Calculations on ThFeH$_6$ (R$\bar{3}$m) with r²SCAN yield an electron mass m* in the basal (ab) plane of 1.1 m_e and an electron effective mass along [001] of 1.2 m_e.
With r2SCAN+rVV10, we obtain for C$_7$H$_4$AgNO$_2$S$_2$ (P2$_1$/c) an effective electron mass in the b direction of 1.3 m_e, an electron effective mass m* along a direction tilted 12° from the reciprocal axis a* of 2.8 m_e and an electron mass 12° off the c-axis of 6.3 m_e.
With r2SCAN+U, we obtain for CaCr$_2$O$_6$ (C2/m) an effective electron mass in the b direction of 1.8 m_e and an effective mass of electrons along the crystallographic a axis of 38 m_e.
Calculations on GaAtCl (C2/m) with r2SCAN+rVV10 yield an effective electron mass in the b direction of 0.16 m_e, an electron mass 13° off the c-axis of 0.50 m_e and an electron effective mass m* along a direction tilted 13° from the reciprocal axis a* of 6.5 m_e.
Calculations on RbLaTeSe (R3m) with r2SCAN+rVV10 yield an electron mass m* in the basal (ab) plane of 0.61 m_e and an electron effective mass along [001] of 0.71 m_e.
With r2SCAN+rVV10, we obtain for AgHg2InS4 (I-42m) an electron mass m* in the basal (ab) plane of 0.068 m_e and an electron effective mass along [001] of 0.055 m_e.
With r²SCAN, we obtain for RbOsO4 (I41/a) an electron mass m* in the basal (ab) plane of 4.1 m_e.
With r2SCAN+rVV10, we obtain for Se (Cc) an electron effective mass at 2° from the a axis of 0.51 m_e, an effective electron mass in the b direction of 0.63 m_e and an effective mass of electrons at an angle of 2° to the normal of the ab plane of 0.98 m_e.
Calculations on SrAuNpTe$_3$ (Cmcm) with r2SCAN+rVV10 yield an effective mass of electrons along the crystallographic a axis of 0.52 m_e, an effective electron mass in the b direction of 1.1 m_e and an electron effective mass along [001] of 1.8 m_e.
With r²SCAN, we obtain for KMg$_6$(P$_3$O$_{10}$)(P$_2$O$_7$)$_2$ (P2$_1$/m) a conduction-band effective mass along the bc-plane normal of 0.47 m_e, an electron effective mass along [001] of 0.50 m_e and an effective electron mass in the b direction of 0.50 m_e.
Calculations on the strontium cobalt tantalum oxide Sr2CoTaO6 (C2/m, #12) with r2SCAN+U yield a conduction-band effective mass along the bc-plane normal of 0.70 m_e, an electron effective mass along [001] of 0.71 m_e and an effective electron mass in the b direction of 0.71 m_e.
With r2SCAN+U, we obtain for the rubidium titanium fluoride RbTiF4 (P4/mbm, #127) an electron mass m* in the basal (ab) plane of 13 m_e and an electron effective mass along [001] of 23 m_e.
With r2SCAN+rVV10, we obtain for CsAlP2Se3S4 (C2) an electron effective mass m* along a direction tilted 15° from the reciprocal axis a* of 0.68 m_e, an effective electron mass in the b direction of 1.3 m_e and an electron mass 15° off the c-axis of 3.0 m_e.
With r2SCAN+rVV10, we obtain for Rb2AgCuCl4 (Fddd) an effective mass of electrons along the crystallographic a axis of 0.44 m_e, an effective electron mass in the b direction of 0.44 m_e and an electron effective mass along [001] of 0.46 m_e.
Calculations on KBaUBr$_6$ (P$\bar{3}$1c) with r2SCAN+U yield an electron mass m* in the basal (ab) plane of 11 m_e and an electron effective mass along [001] of 23 m_e.
Calculations on RbBaUSe4 (I4mm) with r2SCAN+rVV10 yield an electron mass m* in the basal (ab) plane of 2.5 m_e and an electron effective mass along [001] of 43 m_e.